First-principles data

[r2SCAN with spin–orbit coupling] K2CrSe3 (space group C2/c): Cr orbital moment for magnetization along the b axis = -0.023 Bohr magnetons, mL(Cr) with the spin axis along [0.60 0 1] = 0.012 Bohr magnetons
[r2SCAN with spin–orbit coupling] Co4Pd2Pt (space group Cmmm): m_orb(Pt) for M ∥ a = 0.095 Bohr magnetons, orbital moment μL of Pd for spins parallel to the c axis = 0.029 Bohr magnetons, orbital moment μL of Pt for spins parallel to the c axis = 0.096 Bohr magnetons
[r2SCAN with spin–orbit coupling] LaFeCo3B (space group P6/mmm): m_orb(Fe) for M ∥ a = 0.057 Bohr magnetons
[r2SCAN with spin–orbit coupling] LaCo2Zn (space group R3m): orbital moment μL of La for spins parallel to the c axis = -0.003 Bohr magnetons, orbital moment μL of Zn for spins parallel to the c axis = -0.003 Bohr magnetons, m_orb(La) for M ∥ a = -0.014 Bohr magnetons, m_orb(Zn) for M ∥ a = 0.000 Bohr magnetons
[r2SCAN with spin–orbit coupling] BiMg2FeO6 (space group R3): mL(Fe) with the spin axis along [0.38 1 −0.01] = 0.015 Bohr magnetons, mL(Fe) with the spin axis along [1 0.18 0.33] = 0.015 Bohr magnetons
[r2SCAN with spin–orbit coupling] NiPd4Pt2 (space group Cmmm): m_orb(Pt) for M ∥ a = 0.028 Bohr magnetons, orbital moment μL of Pt for spins parallel to the c axis = 0.021 Bohr magnetons
[r2SCAN with spin–orbit coupling] VPd6Al (space group P4/mmm): orbital moment μL of V for spins parallel to the c axis = 0.009 Bohr magnetons, m_orb(V) for M ∥ a = 0.009 Bohr magnetons
[r2SCAN with spin–orbit coupling] Zr3Mn2Pd (space group P4/mmm): orbital moment μL of Mn for spins parallel to the c axis = -0.005 Bohr magnetons, m_orb(Mn) for M ∥ a = 0.000 Bohr magnetons
[r2SCAN with spin–orbit coupling] FePd2 (space group Immm): orbital moment μL of Fe for spins parallel to the c axis = 0.066 Bohr magnetons, orbital moment μL of Pd for spins parallel to the c axis = 0.033 Bohr magnetons, Fe orbital moment for magnetization along the b axis = 0.057 Bohr magnetons, Pd orbital moment for magnetization along the b axis = 0.026 Bohr magnetons
[r2SCAN with spin–orbit coupling] Mg2Co3Ga (space group P6_3/mmc): orbital moment μL of Ga for spins parallel to the c axis = 0.002 Bohr magnetons, m_orb(Ga) for M ∥ a = -0.004 Bohr magnetons
[r2SCAN with spin–orbit coupling] ordered Cr2Sn0.5Ge0.5C (space group P-6m2): orbital moment μL of Ge for spins parallel to the c axis = 0.004 Bohr magnetons, m_orb(Ge) for M ∥ a = 0.000 Bohr magnetons
[r2SCAN with spin–orbit coupling] TiTaFe2 (space group P4/mmm): orbital moment μL of Ti for spins parallel to the c axis = -0.034 Bohr magnetons, orbital moment μL of Ta for spins parallel to the c axis = -0.006 Bohr magnetons, m_orb(Ti) for M ∥ a = -0.023 Bohr magnetons, m_orb(Ta) for M ∥ a = -0.014 Bohr magnetons
[r2SCAN with spin–orbit coupling] CrMnNi4Sn2 (space group R-3m): orbital moment μL of Cr for spins parallel to the c axis = -0.008 Bohr magnetons, orbital moment μL of Mn for spins parallel to the c axis = 0.020 Bohr magnetons, m_orb(Cr) for M ∥ a = -0.006 Bohr magnetons, m_orb(Mn) for M ∥ a = 0.019 Bohr magnetons
[r2SCAN with spin–orbit coupling] Ca2MnCu3Ge4 (space group P-4m2): orbital moment μL of Mn for spins parallel to the c axis = 0.012 Bohr magnetons, m_orb(Mn) for M ∥ a = 0.011 Bohr magnetons
[r2SCAN with spin–orbit coupling] Hf2MnFe3 (space group P6_3/mmc): orbital moment μL of Hf for spins parallel to the c axis = -0.047 Bohr magnetons, orbital moment μL of Mn for spins parallel to the c axis = -0.012 Bohr magnetons, m_orb(Hf) for M ∥ a = -0.051 Bohr magnetons, m_orb(Mn) for M ∥ a = -0.003 Bohr magnetons, m_orb(Fe) for M ∥ a = 0.051 Bohr magnetons
[r2SCAN with spin–orbit coupling] MoPt9Sn2 (space group P4/mmm): orbital moment μL of Mo for spins parallel to the c axis = 0.026 Bohr magnetons, m_orb(Mo) for M ∥ a = 0.056 Bohr magnetons